First-principles data

Formula & Space group & Functional & Result \\
\hline
fassinaite (Pb2(CO3)(S2O3)) & - & DFT-r2SCAN & computed energy gap 3.17 eV \\
C24H16N8O12 & P-1 & r²SCAN with spin–orbit coupling & energy separation of the spin-split valence bands 0.00 meV; valence-band spin-splitting constant 0.00 eV Å; CB spin splitting 0.00 meV; conduction-band spin-splitting coefficient α 0.00 eV Å \\